Calculated properties

We ran HSE06-D3(BJ)//r2SCAN+rVV10 with a ωB97M-V cluster correction on the etch step (*O)3Si(OH) + HF(g) + HF(g) → (*O)3SiF + HF(g) + H2O(g) (HF replacing OH, with a second HF as the proton's relay) on α-quartz SiO2(10-10) with 7.6 vicinal silanols per nm² (1.31 nm² cell) (remark: r2SCAN+rVV10 missed its lab check on barriers) and found that its barrier height ΔE‡ above the adsorbed pre-reaction complex is 0.99 eV, its energy of the transition state with respect to the infinitely separated reactants is -0.05 eV, its Ea,rev (from adsorbed products) is 0.88 eV and its largest forward energy span between any two states of the reaction profile, including desorption is 1.09 eV. When the reaction AsH2* → AsH* + H* (decomposition of an adsorbed fragment; the group's H moves to a surface Si atom that is two bonds from its site, and its As atom bonds to a surface Si atom that is two bonds from its site) at the two atoms of one dimer (Si-AsH2 and Si-H) on clean Si(001)-(2×1) apart from the reaction site (cell cross-section 2.36 nm² parallel to the surface) is calculated with RPBE//r2SCAN+rVV10 (remark: r2SCAN+rVV10 missed its lab check on barriers; a bare dimer is flat rather than buckled in some state; a spin crossing wasn't calculated), the ΔE‡ is 0.94 eV. We ran HSE06-D3(BJ)//r2SCAN+rVV10 on the reaction Cl* + H* → HCl(g) (recombinative desorption) at the two atoms of one dimer (Si-Cl and Ge-H) on otherwise Cl-terminated Si(001)-(2×1) (cell cross-section 2.36 nm² parallel to the surface) (remark: r2SCAN+rVV10 missed its lab check on barriers) and found that its ΔE‡ is 2.11 eV, its Ea,rev (from adsorbed products) is 0.16 eV and its maximum uphill energy along the full pathway through desorption, from any state to any later one is 2.60 eV. We ran HSE06-D3(BJ)//r2SCAN+rVV10 on the reaction C3H9OSi* + H2O → C3H10OSi + OH* at a full inhibitor layer of (dimethylamino)trimethylsilane (bound by SiMe3(NMe2) + H* → SiC3H9* + C2H7N; 2.7 per nm²) on a-MoO3 with 4.1 OH/nm² (Mo native oxide model) (cell footprint 1.46 nm²) (remark: r2SCAN+rVV10 missed its lab check on layers' densities and losses; a higher saddle may lie on the way; one patch of a glass that a learned potential made) and found that its barrier height measured from the adsorbed state is 0.32 eV and its energy of the transition state with respect to the separated reactants is 0.03 eV. We ran ωB97M-V//r2SCAN+rVV10 with a CCSD(T) cluster correction on the reaction Cl* + H* → HCl(g) (recombinative desorption; both atoms leave one Ge atom) with both atoms from the first of two neighbouring top atoms that aren't dimerised (GeH-Cl and GeH-H) on otherwise H-terminated Ge(001)-(2×1) (cell cross-section 2.56 nm² parallel to the surface) (remark: r2SCAN+rVV10 missed its lab check on barriers) and found that its ΔE‡ is 2.18 eV and its Ea,rev (from adsorbed products) is 0.70 eV. We ran RPBE//r2SCAN+rVV10 on the etch step *Hf + *OH + HF(g) → *Hf-F + H2O(g) (HF turning OH into H2O; once the site has reacted with 1 HF) on bare monoclinic HfO2(001) (1.06 nm² cell) (remark: not checked against measurements; a lower path may exist; the surface is metastable, as it has a lower form) and found that its barrier height measured from the adsorbed state is 0.57 eV, its ETS − E_separated reactants is 0.36 eV and its reverse activation barrier relative to the adsorbed products is 0.61 eV. We ran optB88-vdW//r2SCAN+rVV10 on the reaction NH2* + AcOH → OAc* + NH3 (AcOH = acetic acid) on amorphous Si3N4 with 4.3 NH2 and 4.3 NH per nm² (1.16 nm² cell) (remark: r2SCAN+rVV10 missed its lab check on barriers; an unconfirmed saddle; its edge-sharing tetrahedra may be unusually reactive; one patch of a glass that a learned potential made; the slab has a lower form) and found that its barrier height measured from the adsorbed state is 0.78 eV and its energy of the transition state with respect to the separated reactants is -0.26 eV. We ran r2SCAN+rVV10 on the reaction Zn-O + H2O → Zn-OH + H-O of one molecule with one Zn-O bond in amorphous InGaZnO4 network (for the bond that gave the lowest TS in the search) (remark: barely checked against measurements; a learned potential made the glass; probably about 0.2 eV too low, to judge by coupled cluster on molecules; the search is unsure in glasses with a metal; the molecule may have easier ways to react; the attacked bond doesn't fully break; includes the molecule's move from another atom, where it may react more easily) and found that its reaction barrier measured from the molecule's most stable state beside the bond is 0.29 eV. We ran r2SCAN+rVV10 on the reaction SiMe3(NEt2) → SiMe3* + NEt2* (SiMe3(NEt2) = (diethylamino)trimethylsilane) on OH-terminated amorphous Al2O3 (7.2 OH nm⁻²) (cell footprint 1.11 nm²) (remark: this method missed its lab check on barriers; one patch of a glass that a learned potential made; the slab has a lower form) and found that its barrier height measured from the adsorbed state is 1.45 eV and its energy of the transition state with respect to the separated reactants is 0.36 eV. We ran r2SCAN+rVV10 on the reaction F* + SiMe3* → SiMe3F (ligand's removal by a reducing agent's fragment; following SiMe3F → SiMe3* + F*; the grafted Si is bonded to three Mo of the surface) on Mo(110) clean surface (cell cross-section 1.12 nm² parallel to the surface) (remark: not checked against measurements) and found that its ΔE‡ is 1.37 eV, its Ea,rev (from adsorbed products) is 0.64 eV and its maximum uphill energy along the full pathway through desorption, from any state to any later one is 1.41 eV. When the reaction C (second layer) + Si (top layer) → C (top layer) + Si (second layer) (direct exchange between the top two layers; the two bonded atoms swap places directly, with no adatom or vacancy to help) on clean Si(001)-2×1, strained by +1.5% in its plane (2.44 nm² cell) is calculated with r2SCAN+rVV10 (remark: not checked against measurements), the reaction barrier starting from an intermediate, E_act is 1.52 eV, the activation energy for the back reaction is 2.08 eV and the energetic span of the reaction path (largest rise from any state to a later one) is 1.52 eV. We ran r2SCAN+rVV10 on the etch step *WCl3 + *Cl → WCl4(g) (the W is an adatom, and takes Cl from the terrace) on W(110) with a terrace Cl coverage of 3.5 nm⁻² (simulation cell with a 1.13 nm² cross-section parallel to the surface) (remark: not checked against measurements; a higher saddle may lie on the way) and found that its kinetic barrier is 0.66 eV.